Calculated properties

Calculations on Hf3O5 (P21/c) with r2SCAN yield a formation energy of -3.48 eV/atom.

Calculations on ferroelectric orthorhombic ZrO2 with PBEsol yield a magnetic moment of 0.00 μB/atom.

With r²SCAN+rVV10, we obtain for TiCoZnSb2 (Pm, no. 6) a formation energy of -0.37 eV/atom.

With r2SCAN, we obtain for Ba2SrFeN3 (P2_1/m, no. 11) a volume of 21.4 Å³/atom.

Calculations on GaMo3O6 (P-1, no. 2) with r2SCAN yield a formation energy of -1.80 eV/atom.

Calculations on In2CrTe6 (C2/c, no. 15) with r²SCAN+rVV10 yield a largest atomic moment of 3.18 μB, a magnetisation of 0.00 T and a lead of parallel spins over the best other order of -2 meV per magnetic atom.

With r2SCAN, we obtain for InB (C2/m, no. 12) a magnetic moment of 0.00 μB/atom.

With r²SCAN0, we obtain for Li3AlF6 (P21/c) a computed least direct gap of 12.39 eV and a density of 3.02 g/cm³.

Calculations on BiCoGaO6 (P321, no. 150) with r²SCAN+U+rVV10 yield a largest atomic moment of 0.95 μB, a magnetisation of 0.00 T and a lead of parallel spins over the best other order of -5 meV per magnetic atom.

Calculations on Y2Pt2Te5 (C2/m, no. 12) with r²SCAN+rVV10 yield a formation energy of -0.97 eV/atom.

Calculations on the (132) surface of Ti3BO (Cmcm) with PBEsol yield a work function of 3.62 eV.

Calculations on Mg4TaN4 (P-1) with r2SCAN yield a formation energy of -1.05 eV/atom.

Calculations on SrCaAu2As2 (P-3m1, no. 164) with r²SCAN+rVV10 yield a bulk modulus of 69 GPa.

With r2SCAN, we obtain for AlSi3N5 (Pna2_1, no. 33) a formation energy of -1.31 eV/atom.

Calculations on Ti3O5 (Cmc21) with r²SCAN+U yield a shear modulus of 64 GPa and a Young's modulus of 172 GPa.

Calculations on LuFe4P2 (P4_2/mnm, no. 136) with r2SCAN yield a volume of 13.5 Å³/atom.

Calculations on Cu7O3 (Pmmm) with r2SCAN yield a formation energy of -0.42 eV/atom.

Calculations on Cu2NiO3 (P2/c, no. 13) with r²SCAN+U yield a magnetic moment of 0.00 μB/atom.

With r2SCAN, we obtain for AlGe2N3 (Pnma, no. 62) a volume of 12.5 Å³/atom.

With r2SCAN, we obtain for NaMnCuAsTe (P3m1, no. 156) a density of 5.06 g/cm³, an energy above competing phases of 87 meV/atom, a cohesive energy of 3.15 eV/atom and a states at Fermi level of 0.31 per eV per atom.

Calculations on an YFeC2(1 0 2) slab (Amm2, no. 38) with r2SCAN yield a surface energy of 1.69 J/m2.

With HSE06, we obtain for V2TcO7 (Pa-3, no. 205) a formation energy of -2.17 eV/atom.

With r2SCAN, we obtain for YAg3PdO4 (C2/m, no. 12) a formation energy of -1.16 eV/atom.

Calculations on Ge2SiO6 (C2) with HSE06 yield a Young's modulus in HSE06 of 78 GPa, a shear modulus of 33.4 GPa and a bulk modulus in HSE06 of 39 GPa.